rev-vdW-DF2 run on CH3CH2I(ads) → CH2CH2I(ads) + H(ads) on Ru(0001) at a CH2CHCH2 precoverage of 2.9 nm⁻², 1.02 nm² cell finished: breaking C-H bond distance at the TS = 1.54 Å, ν_imag of the transition state (magnitude, slab frozen) = 958 cm-1, q_Bader(ads) at the TS = -0.21 e, zero-point vibrational energy correction to the forward reaction barrier = -0.18 eV
r²SCAN run on substitutional Au on the Ru site in amorphous Ru70Ta30, mean over sites (remark: not checked against measurements; a learned potential made the glass) finished: substitutional formation energy referenced to bulk Au and bulk Ru = 0.81 eV
HSE run on hexagonal La2O3 (space group P-3m1, no. 164), C incorporated on the La sublattice, net spin 1 μB at charge 0 and 0 μB at charge -1, in a metastable form at charge 0 (remark: it has rearranged away from the named sites; one charge is never the lowest (negative U); other motions may carry the capture; one vibration describes it poorly; such barriers missed their lab check, and real ones can be far lower) finished: Marcus barrier for conduction-band electron capture by the 0 charge state = 0.06 eV
HSE06-D3(BJ)//r²SCAN+rVV10 run on clean GaAs(001)-c(4×4)β, reaction Sb(CH3)3(g) → Sb(CH3)2* + CH3* (dissociative adsorption) at the two atoms of one dimer (bare As and bare As), the dimer is the middle one of its block, 1.28 nm² cell (remark: not checked against measurements; one fragment hasn't reached its own site; other bonds change too) finished: reaction energy from separated reactants to product = -0.01 eV
HSE06 on r²SCAN geometries run on Ga-Zn-O in the amorphous phase (Ga:Zn at. ratio 1:2), defect-free (remark: such values missed their lab check; a learned potential made the glass) finished: ¹⁷O C_Q magnitude averaged over sites and over 7 quenched models = 3.81 MHz, average magnitude of the ¹⁷O quadrupole coupling constant C_Q, lowest of 7 melt-quenched structures = 3.74 MHz, ¹⁷O NMR quadrupolar coupling C_Q (mean absolute value, maximum over 7 melt-quench models) = 4.01 MHz, 1σ variation of the mean ¹⁷O C_Q magnitude across 7 quenched samples = 0.09 MHz, mean size of the quadrupole coupling C_Q of ⁶⁷Zn, mean over 7 quenched samples = 23.8 MHz, mean size of the quadrupole coupling C_Q of ⁶⁷Zn, lowest of 7 quenched samples = 22.1 MHz
r²SCAN on HSE06 geometries run on cubic Y2O3 (space group Ia-3, no. 206), Co incorporated on the Y sublattice, charge -2, spin 1, on the Y site with 6 O at a mean 2.28 Å, about C1 symmetry, nucleus: O with 1 Co at 2.01 Å and 3 Y at 2.23 to 2.30 Å, 2.01 Å from the atom with the most spin (remark: in a test radical the isotropic part was over 25% off the all-electron value) finished: isotropic ¹⁷O hyperfine constant A_iso = -5.19 MHz, uniaxial hyperfine constant b of the oxygen-17 nucleus (A∥ = a + 2b) = 1.42 MHz
HSE06 on r²SCAN+rVV10 geometries run on m-phase Hf0.25Zr0.75O2 (P21/c) with a titanium content of 3.12% of all cations, stress-free, one quasi-random Zr24Hf7TiO64 cell (remark: not checked against measurements) finished: highest occupied electronic level measured from that of the polar Pca2_1 structure, with energies lined up at the anions = 0.01 eV, CBM relative to the polar Pca21 phase's CBM, anion-aligned = -0.01 eV
PBEsol on r²SCAN+rVV10 geometries run on unsupported (001) nanosheet comprising 6 cationic layers of m-Hf0.5Zr0.5O2 (P21/c), Hf and Zr in alternate planes, 2×1 cell, bare, doped with 2 La for Hf and 1 O vacancy per 53 Å² cell, dopants in the second cation layer at the face with the lower vacuum level before doping (remark: not checked against measurements; the doped film is only metastable) finished: solution energy E_sol of La from hexagonal La2O3, with release of monoclinic HfO2 = 0.455 eV per La, change in vacuum level difference upon doping (initially higher-E_vac face minus initially lower-E_vac face) = 0.77 eV
DD-PBE0 on HSE06 geometries run on low quartz (SiO2), As incorporated on the Si sublattice paired with Zr incorporated on the Si sublattice, charge 0, spin 1/2, about C1 symmetry, nucleus: O with 1 Si at 1.63 Å, 1 As at 1.86 Å and 1 Zr at 2.84 Å, 1.86 Å from the atom with the most spin (remark: this charge is never the stable one) finished: isotropic ¹⁷O hyperfine constant A_iso = -137 MHz, uniaxial hyperfine constant b of the oxygen-17 nucleus (A∥ = a + 2b) = -39.3 MHz, ¹⁷O quadrupole coupling constant = -5.95 MHz, net spin within the atom's Voronoi cell = 0.227 electrons
PBEsol + non-self-consistent spin-orbit coupling on rescaled r²SCAN geometries run on Rh (space group Fm-3m, no. 225), self-supporting film (orientation (110), thickness 2.96 nm), 22 atomic layers, 300 K, current along [001] (remark: not checked against measurements; functionals differ widely on its moments) finished: ballistic electrical conductance per unit width with a rigid -0.2 eV shift of the Fermi level = 46.0 G₀/nm, ballistic electrical conductance per unit width with a rigid -0.1 eV shift of the Fermi level = 48.5 G₀/nm, ballistic electrical conductance per unit width with a rigid +0.1 eV shift of the Fermi level = 54.2 G₀/nm, ballistic electrical conductance per unit width with a rigid +0.2 eV shift of the Fermi level = 58.6 G₀/nm
r²SCAN ΔSCF run on monoclinic HfO2, Y incorporated on the Hf sublattice paired with an O vacancy, charge +1, on the O site with 3 Hf at 2.04 to 2.14 Å, atom: Y with 6 O at 2.15 to 2.30 Å, part of the defect (remark: such values missed their lab check, which had only other elements) finished: Y 3d XPS chemical shift vs. Y on the Hf site (q = -1) = 0.91 eV, initial-state Y 3d binding-energy shift with respect to the Y_Hf defect with charge -1 = 0.97 eV, final-state component of the Y 3d CLS (vs. Y_Hf with q = -1) = -0.06 eV
HSE06 on r²SCAN geometries run on In-Zn-O in the amorphous phase (In:Zn at. ratio 5:1), In atom (bonded to 5 O; 2.84 Å from the defect) at interstitial H (charge -1; as H on metal; nearest metals In at 1.8 Å, In at 2.2 Å, In at 2.8 Å, In at 3.0 Å and In at 3.3 Å) (remark: such values missed their lab check, which had only other elements; a learned potential made the glass; the structure isn't a minimum in HSE06; usually not the lowest form at this charge) finished: C_Q(¹¹⁵In) = 280 MHz
r²SCAN run on a-InGaZnO (In:Ga:Zn = 2:3:1), O atom (bonded to 1 In and 2 Ga; 3.06 Å from the defect) at an O vacancy (charge 0; the missing O was bonded to 2 In, 1 Ga and 1 Zn; nearest metals Zn at 1.6 Å, Ga at 1.7 Å, In at 2.4 Å, In at 2.6 Å and In at 3.5 Å) (remark: not checked against measurements; a learned potential made the glass; with the core hole its sign may differ) finished: initial-state O 1s core-level binding energy shift relative to the O average in the defect-free film = 0.29 eV, initial-state contribution to the O 1s binding energy shift, referenced to the same atom with no defect present = -0.28 eV
r²SCAN with a full core hole run on a-InGaZnO (In:Ga:Zn = 2:2:1), O atom (neighbours Ga at 1.96 Å (which has 4 O), Zn at 2.01 Å (4 O), Zn at 2.09 Å (4 O), In at 2.14 Å (5 O)), defect-free, quenched sample 5, 1 eV broadening, energy scale calibrated to ZnO's measured peak (remark: not checked against measurements; a learned potential made the glass) finished: σ_peak (O K-edge absorption, 1st of 3 peaks) = 1.51 Mb, maximum cross-section σ_max of O K-edge absorption peak 2 of 3 = 0.87 Mb, peak absorption cross section σ_peak at the oxygen K edge (3rd peak out of 3) = 0.36 Mb
r²SCAN+rVV10 run on diamond(001)-2×1 with H on all other surface sites, reaction NH2* → NH2(g) (desorption of a radical) at a surface C atom, a neighbouring C bears H, 1.01 nm² cell (remark: not checked against measurements) finished: desorption energy, ΔE_des = 3.89 eV
HSE06 on r²SCAN geometries run on a-InGaZnO (In:Ga:Zn = 1:4:1), O atom (bonded to 3 In and 1 Ga; 3.11 Å from the defect) at interstitial H (charge -1; as H on metal; nearest metals In at 1.7 Å, Ga at 2.6 Å, In at 2.7 Å, Ga at 2.8 Å and Zn at 2.8 Å) (remark: such values missed their lab check; a learned potential made the glass; usually not the lowest form at this charge) finished: electric quadrupole coupling constant C_Q of the O-17 nucleus = -2.86 MHz